WMoSe2Te2 (space group Cm), 2D sheet, 1L nanosheet by HSE06+D3 -> theoretical minimum direct band gap 1.664 eV
HfTiPd4 (space group Cmmm) by hybrid DFT (HSE06) -> theoretical energy gap 0.00 eV
SbS2, Bi substituting for S (next to 1 Sb) in a sheet, 1 in 20 by hybrid DFT (HSE06) (remark: doubtful: the cells may differ in a second way, such as a distortion that only some of them made, so their differences needn't come from the stated change) -> VBM depth below vacuum 5.15 eV
ZrTiNb2N4 (space group P3m1) by DFT-PBEsol -> bulk modulus B0 305 GPa
HfW3Mo4N8 (space group Pm), O-for-N substitution (O_N) (site 2 of 8), substitution level 1/16 by hybrid DFT (HSE06) (remark: doubtful: it includes the strain energy of another functional's geometry) -> substitution energy E_sub -1.49 eV
MgZn4Se4Te (space group Imm2), (010) facet, 4.1-Å-thick slab by DFT (LDA) -> theoretical minimum direct band gap 2.271 eV
InBiO4 (space group Cmmm), N-for-O substitution (N_O) (next to 2 Bi and 1 In), substitution level 1/16 by DFT (r2SCAN) -> a-axis length 6.816 Å, lattice parameter b 7.104 Å, unit-cell edge length c 3.350 Å, average distance from the impurity site to the 3 nearest atoms 2.221 Å, change in average atomic volume 1.110 %
Al2O3 (space group Pbcn), Au-for-Al substitution (Au_Al), substitution level 1/16 by N12-SX -> theoretical largest energy gap near the Fermi level 2.932 eV, theoretical electronic gap between occupied and empty levels 2.314 eV, net magnetic moment of the simulation cell (spin only) 2 Bohr magnetons, highest spin magnetic moment among all atomic sites 0.976 Bohr magnetons [experiment: undoped Al2O3 (hR10, R-3c): band gap 8.7 eV (ceramic, >99% purity)]